Simulation summary

Al on Si's site with added H near the interface of nitrided SiO2 on the polar faces of 4H-SiC, 3.1 Å into the 4H-SiC from interface 1, the Si face, (0001), of 4H-SiC against nitrided SiO2; HISS (remark: one site in one model; shallow levels aren't counted); energetically favored charge state across the whole 4H-SiC bandgap 0.00 e